Task: estimate the transition-state theory on optB88-vdW//r2SCAN+rVV10 result for the reaction O-H* + TiCl4 → O-TiCl3* + HCl at a full inhibitor layer of bis(dimethylamino)dimethylsilane (bound by SiMe2(NMe2)2 + H* → SiC4H12N* + C2H7N; 2.1 per nm²) on amorphous SiO2 with 4.1 OH per nm² (1.45 nm² cell, gas at 10 Pa) (remark: not checked against measurements; one patch of a glass that a learned potential made; the slab has a lower form; with estimated vibrations).
Answer: Arrhenius parameter E_a for the rate constant from the adsorbed state at 250 °C 0.53 eV, common logarithm of the forward reaction rate coefficient (per second, from the adsorbed state) at 250 °C 8.0, lg(k_rev/s⁻¹), T = 250 °C 10.5 and base-10 logarithm of the reactive sticking coefficient, 250 °C -3.5

Task: estimate the r2SCAN+rVV10//rev-vdW-DF2 result for adsorbed CNH2 on Al/Sc-terminated Al3Sc(111) (remark: the same calculation in rev-vdW-DF2 missed its lab check).
Answer: formation energy E_f with respect to gaseous CH4, NH3 and H2 1.79 eV